Computed values

When a two-dimensional (2D) nanosheet of hexagonal InS (P63/mmc) (number of layers: 4) is calculated with r2SCAN+D3(BJ), the electron affinity is 4.67 eV. When the (10-10) surface of lonsdaleite (C) (P63/mmc) (8.7 Å film, hydrogen-capped) is calculated with DFT-PBEsol, the electron affinity is 0.85 eV.